With r2SCAN+U and HSE06, we obtain for FeAlO3 (R-3, rhombohedral) a highest polar longitudinal optical phonon frequency of 782 1/cm.

With r2SCAN meta-GGA, we obtain for RbSbO2 (C2/c, monoclinic) a highest polar longitudinal optical phonon frequency of 655 1/cm.